| formula | system | functional | remark | result |
|---|---|---|---|---|
| Mg(EtCp)2 adsorbed on hydroxylated α-Al2O3(0001), with 15.3 bridging OH per nm² | 0.73 intact molecules per nm² | RPBE-D3//r²SCAN+rVV10 | not checked against measurements; partly dissociated, with a bond stretched by over 18% | energy of adsorption, negative when adsorption is favorable -1.60 eV |
| TaHI₄* + H* → TaI₄* + H₂* on Al-terminated Al₃Ta(110) | - | RPBE//rev-vdW-DF2 | this method puts whole depositions too far uphill | ΔrE for separately adsorbed species -0.14 eV |
| clean Si₀.₅Ge₀.₅(100) with the p(2×2) buckled-dimer reconstruction | recoil ejection of Si from the surface, T = 0 K, cell area A = 1.22 nm², E_recoil = 6.391 eV, outward and ⊥ surface, Si bound to 3 substrate Ge atoms, height −0.88 Å relative to the topmost atom, single trajectory | r²SCAN molecular dynamics | - | change in potential energy ΔU at t = 8.21 fs 0.66 eV; change in potential energy ΔU at t = 17.22 fs 1.70 eV; change in potential energy ΔU at t = 25.4 fs 2.14 eV; change in potential energy ΔU at t = 36.09 fs 3.11 eV; change in potential energy ΔU at t = 49.08 fs 4.29 eV; change in potential energy ΔU at t = 66.27 fs 5.12 eV |
| (NH₂ + H)/Si(100)-(2×1) (1 NH₂ and 1 H per dimer, all NH₂ on the same side of the row) | reaction Si-H* + SiMe3(NMe2) → Si-SiMe3* + HNMe2 (SiMe3(NMe2) = (dimethylamino)trimethylsilane), 10 Pa gas pressure, 1.18 nm² cell | transition-state theory on rev-vdW-DF2//r²SCAN+rVV10 | this method missed its lab check on sticking probabilities; a higher saddle may lie on the way; the saddle covers only part of the step; with estimated vibrations | lg(r_net / s⁻¹) per site, competing pathways excluded, T = 150 °C -15.4; lg(r_net / s⁻¹) per site, competing pathways excluded, T = 250 °C -13.1; lg(r_net / s⁻¹) per site, competing pathways excluded, T = 350 °C -11.5; lg(r_net / s⁻¹) per site, competing pathways excluded, T = 450 °C -10.4 |